Calculated properties

According to r²SCAN, a Zn atom (neighbours O at 1.97, 1.99 and 2.01 Å; H at 1.70 Å; nearest metal Zn at 2.60 Å; 1.7 Å from the defect) at an O vacancy with one H 4.8 Å away (charge -1; as H on metal; the missing O was bonded to 1 In and 2 Zn; the metals nearest to the vacant site are In at 1.4 Å, Zn at 2.0 Å, Zn at 2.5 Å, Zn at 3.1 Å and Zn at 3.3 Å) in amorphous indium gallium zinc oxide with an atomic ratio of In:Ga:Zn = 1:1:2 (remark: such values missed their lab check; a learned potential made the glass; metals trap two of the electrons, and in HSE06 such forms are almost never as stable as charge +1) has a zinc-67 quadrupolar coupling C_Q of -20.8 MHz and a η (EFG) of 0.59. At the HSE06 + one-dimensional multiphonon theory level, a Sn<sub>Zn</sub> center in ZnTe (N↑ − N↓ equivalent to 1 μB at q = +1 and 0 μB at q = 0) (remark: other routes probably dominate; such values missed their lab check badly, and real capture can be far faster) shows a direct MPE electron capture cross section at 300 K (initial charge +1) of 4.3e-24 cm², a direct MPE electron capture cross section at 450 K (initial charge +1) of 2.8e-21 cm² and an electron capture coefficient C<sub>n</sub> at 300 K by direct multiphonon capture, initial charge state +1 of 1.5e-16 cm³/s. At the CCSD(T)//ωB97X-D3(BJ) level, GeH<sub>3</sub>CH<sub>2</sub>CH<sub>3</sub> + Zn(C<sub>2</sub>H<sub>5</sub>)<sub>2</sub> → GeH<sub>2</sub>(CH<sub>2</sub>CH<sub>3</sub>)<sub>2</sub> + ZnH(C<sub>2</sub>H<sub>5</sub>) (gas-phase ligand exchange) (remark: not checked against measurements) shows an enthalpy of reaction at 298 K of -7.6 kJ/mol. At the r²SCAN level, an In atom (bonded to 6 O; to 5 O without the defect; 2.85 Å from the defect) at interstitial H (charge -1; as a hydroxyl; nearest metals In at 2.6 Å, Zn at 2.8 Å, In at 2.8 Å, In at 2.9 Å and In at 3.0 Å) in amorphous indium gallium zinc oxide with an atomic ratio of In:Ga:Zn = 3:1:1 (remark: such values missed their lab check, which had only other elements; a learned potential made the glass; it may ionize in a larger cell; metals trap two of the electrons, and in HSE06 such forms are almost never as stable as charge +1; includes a lasting rearrangement of the glass) shows a ¹¹⁵In nuclear quadrupole coupling constant (C_Q) of -227 MHz and a η (EFG) of 0.76. At the r2SCAN+rVV10 level, perovskite SrZrO<sub>3</sub> with 1 Zn and 2 Nb both substituting for Zr per 8 formula units (most stable configuration found, cell and ions fully relaxed, P-1 symmetry) (remark: not checked against measurements) shows an effective CN of Zn atoms of 5.8, a largest zinc shift from the ideal position of 0.00 Å, an average Nb–ligand bond length of 1.988 Å, a smallest nearest-neighbor distance around Nb of 1.944 Å, an effective CN of Nb atoms of 5.9 and a largest niobium shift from the ideal position of 0.00 Å. According to HISS, interstitial O near the interface of amorphous Al2O3 on amorphous InGaZn4O7 (0.7 Å into the amorphous Al2O3 from interface 1, bonded to 1 Al + 3 Zn at charge +1, bonded to 1 Al + 1 Ga + 1 Zn at charge -2) (remark: one site in one model; the defect moves or rebonds away from this site; not converged with the cell's size; the same calculation in HSE06 missed its lab check) has a disproportionation energy U_eff for 2 D^q → D^(q+1) + D^(q−1), q = -1 of -0.71 eV. According to r²SCAN, an O atom (bonded to 1 In, 1 Ga and 2 Zn; 2.95 Å from the defect) at an O vacancy (charge +2; the missing O was bonded to 1 In, 1 Ga and 1 Zn; nearest metals Ga at 2.4 Å, In at 2.5 Å, Zn at 2.6 Å, Ga at 2.8 Å and Zn at 3.3 Å) in amorphous InGaZnO4 of low density (5.24 g/cm³) (remark: not checked against measurements; a learned potential made the glass; without the cell's charged background, about 0.2 eV higher per unit of positive charge; with the core hole its sign may differ) has an initial-state ΔBE(O 1s) vs. the O mean in the defect-free film of 0.54 eV and an O 1s binding energy shift without final-state effects, relative to the same atom in the absence of the defect of 0.36 eV. According to HSE06 ΔSCF on r2SCAN+rVV10 geometries, a Zr atom (bonded to 3 N and 5 C, and to As of the surface) of intact adsorbed ZrCp(NMe2)3 on GaAs(110) (clean surface) (0.74 nm⁻² coverage) (remark: not checked against measurements; less sure for a transition metal in a compound) has a ΔE<sub>B</sub> Zr 3d5/2 relative to ZrCp(NMe2)3 in the gas phase, Zr with 3 N and 5 C neighbours of 0.37 eV. According to r2SCAN+rVV10//rev-vdW-DF2, the reaction N2O* → N2* + O* on Ru(0001) precovered with 1.3 hfac per nm² (1.59 nm² cell, hfac: hexafluoroacetylacetonate) (remark: not checked against measurements) has an energy change of the surface reaction, each species adsorbed on its own of -3.18 eV. According to BEEF-vdW on rev-vdW-DF2 geometries, an ordered monolayer of the phosphonic acid C6H6F9O3P (R-PO(OH)2 → RPO3H* + ½ H2, R = 1H,1H,2H,2H-perfluorohexyl) on bare Co(0001) (3.17 molecules per nm², 1 per cell) (remark: this kind of calculation missed its lab check; such changes were mostly too negative) has a change in work function after coating (Δφ) of -0.06 eV. According to r2SCAN+rVV10, the reaction Si2H6(g) → SiH3* + SiH3* (dissociative adsorption; SiH3 goes to the In atom and SiH3 to the Sb atom) at two bonded surface atoms (bare In and bare Sb) on adsorbate-free InSb(110) (in-plane supercell area 1.80 nm²) has a d(Si–In) at the TS (bond formed) of 2.82 Å, a d(Si–Sb) at the TS (bond formed) of 2.73 Å, a TS bond length of the Si–Si bond that is cleaved of 2.68 Å and a lower bound on the imaginary frequency of the transition state of 313 cm^-1. According to DFT-LDA, an uncharged 180° domain wall in a CuInP2S6-type monolayer of CuAlP2S6 (started between two rows of mobile ions, two walls per 2 cells) (remark: not checked against measurements; the wall may be at a saddle, and functionals differ widely) has a DW energy E<sub>DW</sub> (negative if the striped state is preferred) of -14.18 meV/Å and a ratio of the peak polar displacement between domain walls to that of the monodomain layer of 1.05. At the r²SCAN level, C trapped at a vacancy of N in NbN in P-6m2, no. 187 (carbon with 6 Nb and 2 N in its coordination shell) (remark: not checked against measurements) shows an interstitial C–vacancy binding energy without zero-point correction (positive = attractive) of 8.04 eV and a ZPE-corrected binding energy of interstitial carbon to the vacancy (positive for attraction) of 8.07 eV. According to RPBE on rescaled rev-vdW-DF2 geometries, Rh in place of one W atom 5.1 Å below the Si-terminated tetragonal WSi2(112) surface (remark: the same calculation in rev-vdW-DF2 missed its lab check on pure metals) has an E<sub>sub</sub> (Rh replacing W, solid Rh and W as references) of 0.04 eV. According to PW6B95-D3(BJ)//ωB97X-D3(BJ), the gas-phase ligand exchange AlH(CH3)2 + SiH4 → AlH2(CH3) + SiH3CH3 (remark: not checked against measurements) has a H(TS) − H(separated reactants) at 298 K on the singlet (S = 0) surface of 80.6 kJ/mol. According to r2SCAN+rVV10, the band of the bend of OH bonded to Si (mixed with the Si-O stretch of OH bonded to Si; motion of the slab's own bonds; one mode per cell) at the reacting site after the step H2O(g) → OH* + H* (at two bonded surface atoms (bare Si and bare Si)) on otherwise H-saturated Si(110) surface (1.3 nm² per periodic cell) (remark: the product may have lower forms) has a relative weight of the specified vibration in the band of 48 %. According to a mean-field microkinetic model on rev-vdW-DF2 (worse than guessing on published processes), thermal ALD of TiSi2 on Si/Ti-terminated C54-TiSi2(131) (axes a < b < c) from TiCpCl3, then Si2H6 (doses: 10 Pa for 2 s then 100 Pa for 10 s, with 5 s purges) (remark: this model missed its lab check; the model has no sink for the precursor's carbon, so any that stays limits growth; saturation is unsure, as dense layers rebuild the surface; no growth of TiSi2, with solid SiC favoured; that may be false, as this functional puts deposition too far uphill) has a net GPC (Si, 100 °C) of 0.00 atoms/nm², a net GPC (Ti, 100 °C) of 0.00 atoms/nm², a net GPC (Si, 200 °C) of 0.00 atoms/nm², a net GPC (Ti, 200 °C) of 0.00 atoms/nm², a net GPC (Si, 300 °C) of 0.00 atoms/nm² and a net GPC (Ti, 300 °C) of 0.00 atoms/nm². According to r²SCAN, interstitial H in amorphous In2O3 (in cells of 150 atoms) (remark: a learned potential made the glass; not checked against measurements; the RPA puts such levels lower in energy) has a site-to-site standard deviation of the charge transition level ε(+1/-1) with the -1 state restricted to the hydride of 0.18 eV. According to r2SCAN-D4//ωB97X-D3(BJ), gaseous W(CO)5(NCMe) (name: (acetonitrile)pentacarbonyltungsten) (remark: not checked against measurements; the ion may have a lower form) has an adiabatic electron affinity (AEA) with the anion as a loose complex of fragments of 1.18 eV. At the rev-vdW-DF2 level, an ordered monolayer of the phosphonic acid C12H11O3P (R-PO(OH)2 → RPO3H* + H*, R = biphenyl-4-yl, H* on a surface anion) on clean rutile TiO<sub>2</sub> (110) surface (2-molecule cell, 5.23 molecules/nm²) (remark: this kind of calculation missed its lab check; sensitive to the slab's thickness; such changes were mostly too negative; not every molecule is bonded to the surface; protons moved, so the layer isn't quite the equation's product) shows a work function shift ΔΦ on coating (vacuum-level step, excluding band bending) of -1.79 eV. According to r²SCAN, Si/Ce co-substituted Pca2₁ Hf<sub>0.5</sub>Zr<sub>0.5</sub>O<sub>2</sub> (Si on 3.12% of cation sites, Ce on 3.12% of cation sites) (mechanically free, single Hf<sub>15</sub>Zr<sub>15</sub>SiCeO<sub>64</sub> SQS, monodomain, long axis as 1, polarization as 3, sign of P taken from the fluorite reference) (remark: not checked against measurements) has an elastic modulus C11 of 358 GPa, an elastic modulus C22 of 383 GPa, an elastic modulus C33 of 371 GPa, an elastic modulus C23 of 131 GPa, an elastic modulus C13 of 107 GPa and an elastic modulus C12 of 139 GPa. According to optB86b-vdW on r2SCAN geometries, K migration by the vacancy mechanism in IrSi in Pnma (on Si's site, paired with a vacancy of Si, axes b < a < c) (remark: not checked against measurements; the whole cell distorts, so it may depend on the cell's size; an upper bound; activation energies built on it missed their lab check) has a diffusion barrier along [010] of 2.61 eV, an upper bound on the migration barrier for three-dimensional diffusion of 3.23 eV and a maximum saddle-point energy of the dopant-moving jumps, with the lowest dopant–vacancy pair as zero of 1.24 eV. At the RPBE ΔSCF on r2SCAN+rVV10 geometries level, a surface Mo atom (bonded to 10 Mo, and to 2 C and Ru of the adsorbate; 0.1 Å above the adsorbate-free surface's top heavy atom) beside intact adsorbed Ru(EtCp)2 on bare Mo(110) surface (0.89 nm⁻² coverage) (remark: its lab check passed, but had no case like this; partly dissociated, with a bond stretched by over 18%) shows a binding energy of the Mo 3d5/2 photoemission line (zero at the Fermi level, calibrated using one measured line) of 228.11 eV and a Mo 3d5/2 relative binding energy (substrate line set to zero) of 0.21 eV. At the HSE06 on r2SCAN+rVV10 geometries level, layered hexagonal (held flat) Zn0.67Mg0.33O with In on 12.5% of the cation sites and compensating vacancies on 6.25% of the cation sites (stress-free, one quasi-random Zn23Mg16In6O48 cell) (remark: this method missed its lab check) shows a calculated band-gap energy (counting any defect levels) of 2.76 eV.